Computed values

Within ωB97X-D3(BJ), the transition state of the gas-phase protolysis TaH3Cp2 + CH3SH → TaH3(CH3S)Cp + CpH (singlet path) is found to have a magnitude of the imaginary frequency of 863 cm-1 and a total Hirshfeld charge on the first reactant's atoms of 0.00 e. The reaction C(CH3)3* → H* + CH2C(CH3)2(g) (β-hydride elimination; the group's β H atom goes to a surface P atom that is bonded to its site) at the two atoms of one dimer (In-C(CH3)3 and bare P) on otherwise clean InP(001)-2×4 with mixed dimers (2.77 nm² cell) was studied in rev-vdW-DF2//r2SCAN+rVV10 (remark: not checked against measurements), where its reaction energy (to the separated products) equals 0.55 eV, its reaction energy (to the adsorbed products, before desorption) equals -0.04 eV and its desorption energy of the gaseous product equals 0.59 eV. Within HSE06, Ca substituting for Zn (Ca_{Zn}) in MgZn3Se4 (magnesium zinc selenide) (P-43m, #215) (ordered alloy, elemental reference states for all atomic chemical potentials) (remark: not checked against measurements) is found to have a formation energy with Fermi level in mid gap of -1.54 eV, a most stable charge with Fermi level in mid gap of 0.00 e and a formation energy with Fermi level at valence band top (charge 0) of -1.54 eV. Within ωB97M-V/SMD//B3LYP-D4 with no outer waters, [WO2(C7H4O3)(OH)(H2O)]⁻(aq) (distorted octahedral, singlet, ligand bound by 1 carboxyl O and 1 phenolic O; ligand, in any protonation state: salicylate) is found to have a HOMO energy of -8.431 eV, a LUMO energy (may be a diffuse state) of 0.527 eV, a continuum solvation energy of -288.2 kJ/mol and a dipole moment (about the center of mass) of 13.49 D. Within r2SCAN, Nb diffusing by the vacancy mechanism in ZrC (zirconium carbide) (Fm-3m, #225) (replacing zirconium, with a zirconium-site vacancy as its partner) (remark: this method missed its lab check; a lower path may be missing; may be too low, as another hop didn't converge) is found to have an activation energy of diffusion at a fixed vacancy concentration of 5.24 eV. Within ωB97X-D3(BJ), the transition state of the gas-phase protolysis HfCl4 + HN(CH3)2 → Hf(N(CH3)2)Cl3 + HCl (singlet path) is found to have a Hf-Cl distance (breaking bond) of 3.41 Å, a Hf-Cl Mayer bond order (breaking bond) of 0.15, a H-N distance (breaking bond) of 1.96 Å, a H-N Mayer bond order (breaking bond) of 0.04, a Hf-N distance (forming bond) of 2.01 Å and a Hf-N Mayer bond order (forming bond) of 1.07. Within r2SCAN, a Zn atom (bonded to 4 O; 3.73 Å from the defect) (the higher in shift of 2 such) at interstitial H (charge -1; as H on metal; nearest metals Ga at 1.6 Å, In at 1.9 Å, Zn at 2.7 Å, Zn at 3.0 Å and Ga at 3.2 Å) in a-InGaZnO (In:Ga:Zn = 2:1:3) (remark: not checked against measurements; a learned potential made the glass; usually not the lowest form at this charge; without the cell's charged background, about 0.2 eV higher per unit of positive charge; with the core hole its sign may differ) is found to have an initial-state Zn 1s binding-energy shift (relative to its element's mean in the defect-free film) of -0.22 eV and an initial-state Zn 1s binding-energy shift (relative to the same atom without the defect) of -0.22 eV. Within harmonic transition-state theory on rev-vdW-DF2, the reaction IrCp(CO)2* → Ir(cyclo[CCHCHCHCH])(CO)2* + H* on Ir(100) (remark: this method missed its lab check on barriers; an adsorbate's ring lies on the surface, and has nearly left its metal; it probably has a faster way to split) is found to have a log10 of the forward rate constant in s⁻¹ (200 °C) of 6.8, a log10 of the forward rate constant in s⁻¹ (300 °C) of 7.9, a log10 of the forward rate constant in s⁻¹ (400 °C) of 8.7 and a log10 of the backward rate constant in s⁻¹ (300 °C, per site at unit coverages) of 1.0.